formula	system	theory	remark	average cation–anion–cation bond angle between linked octahedra [°]	maximum deviation of the cell angles from 90° [°]
perovskite SrTiO3:Ca (4 Ca_Sr per 8 f.u.)	one quasi-random cell, (110) film at +2% biaxial strain, space group P1, pseudocubic axes a ≤ b	DFT (LDA)	not checked against measurements; the perovskite cell's tilts and polarity may come from its cation order; for one orientation of the dopants	160.2	1.8